Relaxed structures from a DFT study of interstitial Au at the Lomer edge dislocation in Si (Fd-3m)

They can include metastable forms and reference structures, such as a clean host or a free molecule. Learned potentials proposed many of the starting structures, and made any amorphous part.

The defect in the dipole's cell (AuSi560, charge +3), relaxed in r2SCAN:
561
Lattice="19.118 -19.3038 -1.9265 19.1181 19.3038 1.9234 0 0 15.3992" pbc="T T T"
Si 19.233 -17.236 0.006
Si 21.239 -15.857 0.001
Si 17.459 -15.781 0.02
Si 15.897 -11.675 0
Si 19.633 -11.729 0
Si 23.461 -11.737 -0.002
Si 12.125 -11.558 -0.002
Si 25.436 -10.38 -0.003
Si 10.194 -10.293 -0.002
Si 14.05 -10.292 -0.002
Si 17.783 -10.313 -0.003
Si 21.55 -10.34 -0.003
Si 8.265 -6.474 -0.001
Si 12.1 -6.474 -0.003
Si 15.803 -6.311 -0.004
Si 19.492 -6.197 -0.005
Si 23.327 -6.191 -0.004
Si 27.165 -6.191 -0.004
Si 31.236 -6.053 -0.003
Si 10.185 -5.235 -0.001
Si 6.485 -5.022 0.001
Si 13.884 -5.019 -0.003
Si 17.553 -4.808 -0.005
Si 21.348 -4.807 -0.005
Si 25.197 -4.765 -0.005
Si 29.098 -4.805 -0.003
Si 33.339 -4.739 -0.002
Au 30.323 -2.325 -0.004
Si 9.002 -1.242 -0.001
Si 11.379 -1.242 -0.002
Si 5.435 -0.761 0
Si 14.954 -0.758 -0.004
Si 1.595 -0.702 0.001
Si 18.82 -0.704 -0.005
Si 22.688 -0.665 -0.006
Si 36.005 -0.65 -0.002
Si 26.615 -0.545 -0.005
Si 32.316 -0.278 -0.004
Si 31.962 -1.693 1.83
Si 18.875 -18.581 1.927
Si 21.406 -14.491 1.927
Si 17.614 -14.45 1.945
Si 19.555 -13.083 1.933
Si 23.4 -13.134 1.926
Si 15.835 -12.984 1.926
Si 10.186 -9.015 1.923
Si 14.041 -9.01 1.924
Si 17.772 -8.982 1.924
Si 21.533 -8.957 1.926
Si 25.407 -8.971 1.94
Si 29.297 -8.935 1.923
Si 8.257 -7.747 1.925
Si 12.121 -7.745 1.924
Si 15.886 -7.619 1.922
Si 19.613 -7.558 1.923
Si 23.445 -7.578 1.929
Si 10.187 -3.992 1.924
Si 6.589 -3.723 1.926
Si 13.786 -3.721 1.922
Si 17.352 -3.454 1.92
Si 21.156 -3.44 1.92
Si 25.036 -3.373 1.922
Si 28.927 -3.294 1.852
Si 33.605 -3.347 1.912
Si 8.504 -2.473 1.925
Si 11.872 -2.472 1.924
Si 5.003 -2.09 1.926
Si 15.379 -2.087 1.921
Si 19.164 -2.045 1.922
Si 22.986 -2.02 1.921
Si 35.663 -2.002 1.924
Si 26.889 -1.917 1.914
Si 7.948 1.901 1.925
Si 12.439 1.901 1.923
Si 3.96 2.029 1.928
Si 16.436 2.025 1.922
Si 20.296 2.055 1.921
Si 24.099 2.097 1.923
Si 27.651 2.448 1.904
Si 31.025 2.499 1.925
Si 10.192 3.119 1.924
Si 14.335 3.348 1.923
Si 6.056 3.351 1.925
Si 18.284 3.438 1.924
Si 22.118 3.459 1.924
Si 25.725 3.699 1.914
Si 32.95 3.74 1.924
Si 29.319 3.992 1.918
Si 8.251 7.481 1.924
Si 12.126 7.486 1.923
Si 16.033 7.572 1.923
Si 19.874 7.56 1.923
Si 23.611 7.613 1.921
Si 27.377 7.743 1.921
Si 10.185 8.924 1.923
Si 14.052 8.936 1.923
Si 17.953 8.956 1.924
Si 21.724 8.977 1.924
Si 25.456 9.007 1.923
Si 23.679 12.991 1.924
Si 16.11 13.128 1.924
Si 19.981 13.105 1.924
Si 18.121 14.5 1.924
Si 21.931 14.491 1.925
Si 27.323 -7.54 1.954
Si 34.615 2.186 1.973
Si 12.121 -11.56 3.85
Si 10.192 -10.293 3.849
Si 14.047 -10.293 3.849
Si 17.781 -10.315 3.849
Si 8.266 -6.473 3.849
Si 12.104 -6.472 3.848
Si 15.811 -6.307 3.846
Si 19.511 -6.191 3.847
Si 27.32 -6.043 3.845
Si 31.278 -6.021 3.827
Si 10.187 -5.235 3.849
Si 13.889 -5.018 3.847
Si 17.565 -4.807 3.846
Si 21.375 -4.803 3.847
Si 33.351 -4.726 3.843
Si 8.998 -1.241 3.85
Si 11.377 -1.241 3.849
Si 14.956 -0.758 3.847
Si 18.824 -0.704 3.847
Si 22.697 -0.666 3.848
Si 12.83 0.553 3.849
Si 16.77 0.674 3.848
Si 20.645 0.713 3.848
Si 24.515 0.763 3.847
Si 28.128 1.219 3.834
Si 30.513 1.253 3.837
Si 10.193 4.578 3.849
Si 14.211 4.745 3.849
Si 18.103 4.808 3.848
Si 21.921 4.812 3.848
Si 25.617 5.004 3.839
Si 29.313 5.233 3.846
Si 12.151 6.041 3.849
Si 16.104 6.171 3.849
Si 19.973 6.193 3.849
Si 23.69 6.297 3.845
Si 27.394 6.468 3.846
Si 31.235 6.473 3.847
Si 17.956 10.346 3.849
Si 21.723 10.313 3.849
Si 25.45 10.29 3.848
Si 14.055 10.37 3.848
Si 12.12 11.813 3.848
Si 18.356 15.866 3.849
Si 20.349 17.262 3.849
Si 19.216 -17.243 3.853
Si 21.226 -15.862 3.85
Si 17.411 -15.827 3.853
Si 15.893 -11.675 3.851
Si 19.634 -11.726 3.857
Si 23.458 -11.741 3.856
Si 25.432 -10.387 3.863
Si 21.55 -10.339 3.854
Si 23.37 -6.173 3.851
Si 6.486 -5.022 3.852
Si 25.255 -4.747 3.852
Si 29.294 -4.577 3.852
Si 5.423 -0.761 3.852
Si 1.564 -0.703 3.853
Si 35.941 -0.656 3.856
Si 26.637 -0.552 3.85
Si 32.009 -0.497 3.863
Si 7.55 0.553 3.85
Si 3.619 0.676 3.852
Si 34.151 0.798 3.854
Si 6.175 4.745 3.851
Si 33.026 5.033 3.852
Si 8.232 6.039 3.851
Si 16.037 11.732 3.851
Si 19.88 11.739 3.85
Si 23.609 11.679 3.85
Si 22.146 15.844 3.85
Si 18.859 -18.589 5.773
Si 17.593 -14.473 5.773
Si 21.4 -14.495 5.775
Si 19.54 -13.099 5.773
Si 23.394 -13.139 5.777
Si 15.827 -12.992 5.772
Si 10.186 -9.013 5.773
Si 14.042 -9.008 5.772
Si 17.777 -8.978 5.771
Si 21.546 -8.947 5.773
Si 25.439 -8.933 5.773
Si 29.31 -8.915 5.768
Si 8.258 -7.747 5.775
Si 12.121 -7.744 5.773
Si 15.889 -7.618 5.771
Si 19.62 -7.556 5.772
Si 23.46 -7.567 5.775
Si 27.365 -7.482 5.776
Si 10.185 -3.99 5.774
Si 6.581 -3.722 5.776
Si 13.79 -3.719 5.772
Si 17.368 -3.452 5.769
Si 21.197 -3.432 5.77
Si 25.146 -3.342 5.771
Si 33.477 -3.335 5.771
Si 29.309 -3.094 5.765
Si 8.499 -2.474 5.774
Si 11.873 -2.472 5.774
Si 4.989 -2.093 5.776
Si 15.388 -2.088 5.771
Si 19.186 -2.045 5.771
Si 23.043 -2.018 5.771
Si 35.584 -2.014 5.773
Si 27.044 -1.899 5.771
Si 31.582 -1.89 5.762
Si 7.944 1.901 5.775
Si 12.438 1.901 5.774
Si 3.95 2.026 5.777
Si 16.436 2.025 5.773
Si 20.295 2.054 5.772
Si 24.098 2.093 5.772
Si 34.546 2.118 5.783
Si 27.63 2.457 5.762
Si 31.008 2.475 5.771
Si 10.191 3.118 5.775
Si 6.05 3.349 5.776
Si 14.334 3.349 5.774
Si 18.284 3.438 5.774
Si 22.117 3.457 5.774
Si 25.712 3.708 5.768
Si 32.929 3.723 5.77
Si 29.313 3.983 5.767
Si 8.254 7.484 5.777
Si 12.127 7.488 5.774
Si 16.033 7.574 5.774
Si 19.874 7.56 5.774
Si 23.613 7.61 5.77
Si 27.376 7.741 5.771
Si 10.189 8.928 5.777
Si 14.053 8.94 5.775
Si 17.953 8.957 5.775
Si 21.725 8.975 5.774
Si 25.455 9.006 5.773
Si 23.68 12.991 5.775
Si 16.119 13.14 5.772
Si 19.984 13.106 5.775
Si 18.124 14.5 5.774
Si 21.932 14.49 5.775
Si 19.214 -17.245 7.695
Si 21.223 -15.866 7.696
Si 17.41 -15.828 7.692
Si 15.894 -11.675 7.693
Si 19.637 -11.725 7.689
Si 23.468 -11.73 7.695
Si 12.122 -11.56 7.694
Si 25.446 -10.367 7.696
Si 10.193 -10.294 7.697
Si 14.048 -10.293 7.695
Si 17.783 -10.315 7.693
Si 21.554 -10.337 7.692
Si 8.266 -6.472 7.699
Si 12.105 -6.471 7.697
Si 15.815 -6.306 7.695
Si 19.519 -6.188 7.694
Si 23.386 -6.163 7.696
Si 27.345 -6.027 7.696
Si 31.276 -6.022 7.696
Si 10.187 -5.234 7.699
Si 6.485 -5.022 7.701
Si 13.891 -5.018 7.696
Si 17.57 -4.807 7.694
Si 21.386 -4.802 7.694
Si 25.278 -4.739 7.695
Si 33.343 -4.732 7.697
Si 29.313 -4.562 7.696
Si 8.997 -1.242 7.699
Si 11.376 -1.24 7.698
Si 5.417 -0.762 7.7
Si 14.959 -0.759 7.696
Si 1.552 -0.706 7.7
Si 18.83 -0.705 7.695
Si 22.709 -0.666 7.694
Si 35.918 -0.662 7.697
Si 26.658 -0.547 7.695
Si 31.974 -0.541 7.696
Si 7.546 0.551 7.699
Si 12.831 0.552 7.697
Si 3.61 0.672 7.7
Si 16.774 0.673 7.697
Si 20.651 0.712 7.696
Si 24.526 0.762 7.696
Si 34.112 0.773 7.696
Si 28.128 1.233 7.694
Si 30.509 1.24 7.696
Si 10.193 4.579 7.699
Si 6.174 4.745 7.7
Si 14.211 4.746 7.699
Si 18.101 4.809 7.698
Si 21.92 4.812 7.697
Si 25.611 5.007 7.695
Si 33.019 5.022 7.696
Si 29.31 5.225 7.695
Si 8.233 6.041 7.701
Si 12.151 6.043 7.7
Si 16.103 6.173 7.699
Si 19.972 6.193 7.699
Si 23.687 6.299 7.698
Si 27.393 6.465 7.696
Si 31.231 6.466 7.695
Si 17.956 10.349 7.698
Si 21.724 10.312 7.699
Si 25.451 10.29 7.697
Si 14.055 10.382 7.695
Si 16.04 11.74 7.698
Si 19.882 11.738 7.7
Si 23.609 11.679 7.7
Si 12.128 11.839 7.693
Si 22.125 15.846 7.7
Si 18.304 15.87 7.699
Si 20.317 17.256 7.699
Si 18.875 -18.582 9.621
Si 17.613 -14.451 9.599
Si 21.404 -14.493 9.616
Si 19.554 -13.085 9.61
Si 23.398 -13.137 9.614
Si 15.834 -12.985 9.617
Si 10.188 -9.014 9.621
Si 14.043 -9.01 9.619
Si 17.777 -8.98 9.617
Si 21.543 -8.952 9.617
Si 25.438 -8.935 9.619
Si 29.31 -8.915 9.624
Si 8.258 -7.747 9.624
Si 12.122 -7.745 9.621
Si 15.889 -7.619 9.618
Si 19.62 -7.557 9.617
Si 23.458 -7.57 9.615
Si 27.364 -7.483 9.616
Si 10.185 -3.991 9.623
Si 6.581 -3.722 9.625
Si 13.79 -3.719 9.62
Si 17.368 -3.452 9.618
Si 21.197 -3.432 9.618
Si 25.146 -3.342 9.617
Si 33.477 -3.335 9.624
Si 29.309 -3.094 9.627
Si 8.499 -2.474 9.624
Si 11.873 -2.472 9.622
Si 4.989 -2.093 9.625
Si 15.388 -2.088 9.62
Si 19.186 -2.046 9.62
Si 23.043 -2.018 9.618
Si 35.583 -2.014 9.622
Si 27.044 -1.899 9.619
Si 31.582 -1.89 9.631
Si 7.944 1.9 9.623
Si 12.439 1.901 9.622
Si 3.949 2.025 9.623
Si 16.436 2.024 9.621
Si 20.295 2.054 9.619
Si 24.099 2.093 9.619
Si 34.546 2.117 9.61
Si 27.63 2.457 9.626
Si 31.007 2.474 9.621
Si 10.191 3.117 9.622
Si 6.05 3.347 9.623
Si 14.335 3.348 9.622
Si 18.284 3.438 9.622
Si 22.117 3.456 9.622
Si 25.712 3.708 9.624
Si 32.929 3.722 9.62
Si 29.313 3.983 9.623
Si 8.259 7.493 9.623
Si 12.128 7.494 9.622
Si 16.031 7.578 9.623
Si 19.874 7.561 9.623
Si 23.613 7.61 9.623
Si 27.376 7.74 9.619
Si 10.193 8.94 9.623
Si 14.052 8.948 9.623
Si 17.953 8.959 9.623
Si 21.726 8.975 9.625
Si 25.456 9.006 9.622
Si 23.678 12.992 9.624
Si 16.115 13.142 9.623
Si 19.98 13.108 9.623
Si 18.118 14.499 9.624
Si 21.928 14.49 9.624
Si 19.233 -17.237 11.542
Si 21.238 -15.858 11.544
Si 17.459 -15.781 11.524
Si 15.896 -11.675 11.543
Si 19.632 -11.73 11.541
Si 23.458 -11.742 11.538
Si 12.125 -11.558 11.545
Si 25.432 -10.388 11.53
Si 10.194 -10.293 11.547
Si 14.05 -10.292 11.544
Si 17.783 -10.314 11.542
Si 21.549 -10.342 11.54
Si 8.267 -6.474 11.548
Si 12.104 -6.473 11.546
Si 15.811 -6.309 11.543
Si 19.511 -6.192 11.541
Si 23.369 -6.175 11.539
Si 27.319 -6.043 11.546
Si 10.187 -5.235 11.548
Si 6.486 -5.022 11.549
Si 13.889 -5.019 11.545
Si 17.565 -4.808 11.543
Si 21.374 -4.804 11.541
Si 25.254 -4.747 11.537
Si 29.294 -4.577 11.54
Si 8.999 -1.242 11.548
Si 11.377 -1.241 11.547
Si 5.423 -0.761 11.548
Si 14.956 -0.759 11.544
Si 1.564 -0.704 11.547
Si 18.825 -0.704 11.543
Si 22.697 -0.666 11.54
Si 35.941 -0.656 11.539
Si 26.637 -0.552 11.539
Si 32.009 -0.497 11.529
Si 7.55 0.553 11.548
Si 12.831 0.552 11.546
Si 3.618 0.675 11.549
Si 16.771 0.673 11.546
Si 20.645 0.713 11.544
Si 24.515 0.763 11.544
Si 34.15 0.798 11.539
Si 10.194 4.579 11.546
Si 6.176 4.746 11.545
Si 14.212 4.746 11.546
Si 18.102 4.809 11.546
Si 21.921 4.812 11.545
Si 33.025 5.032 11.539
Si 29.313 5.233 11.543
Si 8.234 6.041 11.544
Si 12.152 6.043 11.545
Si 16.103 6.173 11.546
Si 19.973 6.193 11.547
Si 27.394 6.468 11.545
Si 31.235 6.472 11.544
Si 17.956 10.349 11.548
Si 21.723 10.313 11.548
Si 25.451 10.29 11.546
Si 16.04 11.74 11.549
Si 19.881 11.739 11.548
Si 23.61 11.679 11.548
Si 22.125 15.846 11.548
Si 18.304 15.87 11.548
Si 20.316 17.256 11.549
Si 31.278 -6.021 11.566
Si 33.351 -4.726 11.551
Si 28.128 1.219 11.554
Si 30.513 1.252 11.556
Si 25.617 5.004 11.552
Si 23.69 6.296 11.551
Si 14.055 10.382 11.551
Si 12.128 11.84 11.553
Si 27.323 -7.54 13.438
Si 34.615 2.185 13.42
Si 18.916 -18.574 13.474
Si 17.609 -14.456 13.472
Si 21.406 -14.492 13.471
Si 19.552 -13.087 13.471
Si 23.399 -13.134 13.469
Si 15.838 -12.981 13.471
Si 10.187 -9.014 13.472
Si 14.042 -9.011 13.47
Si 17.773 -8.982 13.468
Si 21.533 -8.958 13.466
Si 25.407 -8.971 13.453
Si 29.297 -8.935 13.469
Si 8.258 -7.747 13.474
Si 12.121 -7.746 13.472
Si 15.887 -7.619 13.469
Si 19.613 -7.559 13.467
Si 23.445 -7.578 13.462
Si 10.187 -3.992 13.473
Si 6.589 -3.724 13.474
Si 13.786 -3.721 13.47
Si 17.352 -3.455 13.467
Si 21.156 -3.44 13.467
Si 25.036 -3.373 13.467
Si 28.926 -3.295 13.54
Si 33.605 -3.347 13.483
Si 8.504 -2.473 13.474
Si 11.872 -2.473 13.472
Si 5.003 -2.091 13.475
Si 15.379 -2.087 13.47
Si 19.164 -2.045 13.469
Si 22.986 -2.02 13.468
Si 35.663 -2.002 13.471
Si 26.89 -1.918 13.476
Si 7.948 1.901 13.472
Si 12.439 1.901 13.471
Si 3.96 2.028 13.472
Si 16.436 2.025 13.47
Si 20.296 2.055 13.468
Si 24.099 2.097 13.467
Si 27.651 2.448 13.485
Si 31.025 2.499 13.467
Si 10.193 3.119 13.471
Si 14.335 3.349 13.472
Si 6.056 3.351 13.471
Si 18.284 3.439 13.472
Si 22.118 3.459 13.471
Si 25.726 3.699 13.479
Si 32.95 3.74 13.466
Si 29.319 3.993 13.471
Si 8.254 7.484 13.469
Si 12.127 7.488 13.471
Si 16.033 7.574 13.472
Si 19.874 7.56 13.472
Si 23.612 7.613 13.472
Si 27.377 7.742 13.469
Si 10.189 8.928 13.468
Si 14.052 8.939 13.47
Si 17.953 8.957 13.472
Si 21.724 8.977 13.473
Si 25.456 9.007 13.472
Si 23.68 12.991 13.473
Si 16.118 13.14 13.475
Si 19.983 13.106 13.473
Si 18.124 14.501 13.474
Si 21.932 14.49 13.473
Si 31.963 -1.694 13.562
Si 7.557 0.554 15.399
Si 12.83 0.553 15.397
Si 3.636 0.68 15.4
Si 16.769 0.674 15.396
Si 20.64 0.715 15.396
Si 24.504 0.77 15.395
Si 34.362 0.958 15.396
Si 28.168 1.184 15.394
Si 30.58 1.262 15.396
Si 10.193 4.578 15.397
Si 6.175 4.745 15.397
Si 14.212 4.745 15.397
Si 18.103 4.808 15.397
Si 21.922 4.812 15.396
Si 25.615 5.009 15.395
Si 33.033 5.034 15.395
Si 29.317 5.238 15.394
Si 8.232 6.039 15.396
Si 12.151 6.041 15.396
Si 16.104 6.171 15.397
Si 19.973 6.193 15.398
Si 23.688 6.299 15.397
Si 27.395 6.47 15.395
Si 31.24 6.474 15.395
Si 17.956 10.346 15.397
Si 21.722 10.314 15.398
Si 25.451 10.29 15.396
Si 14.055 10.37 15.397
Si 16.037 11.732 15.396
Si 19.88 11.739 15.398
Si 23.609 11.679 15.398
Si 12.12 11.813 15.397
Si 22.146 15.843 15.398
Si 18.356 15.865 15.399
Si 20.349 17.261 15.399
